* Ta2CoNi5Al4 intermetallic [I4/mmm]: GGA-PBEsol ΔH_mix relative to TaCo3Al2 (P4/mmm) and TaNi3Al2 (P4/mmm) 7.939 meV atom⁻¹